Computed values

According to vdW-DF, the (1 0 0) surface plane of SrScPd2Al intermetallic (space group I-4m2) (4.3 Å film) (remark: doubtful: it includes the strain energy of another functional's geometry) has a surface formation energy of 1.08 J m⁻².
At the r2SCAN level, the (1 0 0) surface plane of tantalum aluminum germanide (Ta4AlGe) (space group I422) (9.4 Å film) shows a surface formation energy of 2.84 J m⁻².
At the r2SCAN level, the (111) surface of K2VBr6 (space group Fm-3m) (5.9 Å film) shows a surface formation energy of 0.07 J m⁻².
At the PET-MAD-S 1.6 (machine-learned potential) level, the (0 1 0) surface plane of sodium silver chloride (Na2AgCl3) (space group Immm) (11.1 Å film) shows a surface formation energy of 0.20 J m⁻².
At the HSE12 level, the (0 0 1) surface plane of RhGa4 intermetallic (space group P-42_1c) (13.0 Å film) (remark: doubtful: it includes the strain energy of another functional's geometry) shows a surface formation energy of 1.17 J m⁻².
At the PBEsol level, the NiAs-type cobalt monoantimonide (11-20) surface (5.7 Å film) shows a surface formation energy of 1.61 J m⁻².
At the PET-MAD-S 1.6 (machine-learned potential) level, the (110) surface of LuPo (space group Fm-3m) (6.5 Å film) shows a surface formation energy of 0.59 J m⁻².
According to r2SCAN, the (0001) surface plane of CaPd3Au2 intermetallic (space group R-3m) (21.0 Å film) has a surface formation energy of 1.10 J m⁻².